the reaction CH3CHOH* → CH2CHOH* + H* on Mo(110) was studied in harmonic transition-state theory on optB88-vdW//rev-vdW-DF2 (remark: the same calculation in rev-vdW-DF2 missed its lab check on barriers), where its log10(k_1/s⁻¹), forward step, T = 200 °C equals 9.2, its log10(k_1/s⁻¹), forward step, T = 300 °C equals 9.9, its log10(k_1/s⁻¹), forward step, T = 400 °C equals 10.3 and its log10 of the reverse rate constant in s⁻¹ at 300 °C, per site at unit coverages equals 5.0. cyclo[CCHCH2CH(O)CHCH]* → cyclo[CCHCHCH(O)CHCH]* + H* on Ru(10-15) was studied in harmonic transition-state theory on RPBE//rev-vdW-DF2, where its log10(k_1/s⁻¹), forward step, T = 200 °C equals 9.1, its log10(k_1/s⁻¹), forward step, T = 300 °C equals 9.8, its log10(k_1/s⁻¹), forward step, T = 400 °C equals 10.3 and its log10 of the reverse rate constant in s⁻¹ at 300 °C, per site at unit coverages equals 3.6.